Computed values

- tricobalt tetraoxide (space group Fd-3m, No. 227): rev-vdW-DF2 (remark: not checked against measurements; open d shells are described poorly without a U) harmonic enthalpy of formation at 298 K (from solid Co and O2 gas at 1 bar) -1.155 eV/atom
- β-PtO2 (space group Pnnm): RPBE//rev-vdW-DF2 (remark: not checked against measurements) harmonic enthalpy of formation at 298 K (from solid Pt and O2 gas at 1 bar) -0.277 eV/atom
- Ta<sub>5</sub>N<sub>6</sub> (space group P6<sub>3</sub>/mcm, No. 193): r2SCAN+rVV10//rev-vdW-DF2 (remark: not checked against measurements) harmonic enthalpy of formation at 298 K (from solid Ta and N2 gas at 1 bar) -1.371 eV/atom
- Ta6Zn7 (space group R-3m): rev-vdW-DF2 (remark: not checked against measurements) harmonic enthalpy of formation at 298 K -0.087 eV/atom
- MoSi2-type Ti<sub>2</sub>Zn: r2SCAN+rVV10//rev-vdW-DF2 (remark: not checked against measurements) harmonic enthalpy of formation at 298 K -0.195 eV/atom
- Zr<sub>5</sub>Al<sub>3</sub> (space group I4/mcm, No. 140): optB88-vdW//rev-vdW-DF2 harmonic enthalpy of formation at 298 K -0.376 eV/atom
- RuZn<sub>3</sub> (space group I4/mmm, No. 139): rev-vdW-DF2 (remark: not checked against measurements) harmonic enthalpy of formation at 298 K -0.125 eV/atom
- beta-trisilicon tetranitride (space group P6<sub>3</sub>/m, No. 176): rev-vdW-DF2 (remark: not checked against measurements; has imaginary modes) harmonic enthalpy of formation at 298 K (from solid Si and N2 gas at 1 bar) -1.164 eV/atom
- V<sub>3</sub>P (space group P4<sub>2</sub>/n, No. 86): RPBE//rev-vdW-DF2 (remark: not checked against measurements) harmonic enthalpy of formation at 298 K (from solid V and black phosphorus) -0.663 eV/atom
- tungsten hemiboride (space group I4/mcm, No. 140): r2SCAN+rVV10//rev-vdW-DF2 (remark: not checked against measurements) harmonic enthalpy of formation at 298 K -0.284 eV/atom
- Nb<sub>4</sub>N<sub>5</sub> (space group I4/m, No. 87): r2SCAN+rVV10//rev-vdW-DF2 (remark: not checked against measurements) harmonic enthalpy of formation at 298 K (from solid Nb and N2 gas at 1 bar) -1.298 eV/atom
- Rh<sub>2</sub>Al<sub>5</sub> (space group P6<sub>3</sub>/mmc, No. 194): rev-vdW-DF2 harmonic enthalpy of formation at 298 K -0.728 eV/atom
- V<sub>3</sub>B<sub>2</sub> (space group P4/mbm, No. 127): rev-vdW-DF2 (remark: not checked against measurements) harmonic enthalpy of formation at 298 K -0.739 eV/atom
- β-PtI2 (space group P21/c): RPBE//rev-vdW-DF2 (remark: not checked against measurements) harmonic enthalpy of formation at 298 K (from solid Pt and I2 gas at 1 bar) -0.135 eV/atom
- rock salt tantalum monocarbide (space group Fm-3m, No. 225): optB88-vdW//rev-vdW-DF2 (remark: not checked against measurements) harmonic enthalpy of formation at 298 K -0.675 eV/atom
- Hf4Al3 (space group P6/mmm): optB88-vdW//rev-vdW-DF2 harmonic enthalpy of formation at 298 K -0.384 eV/atom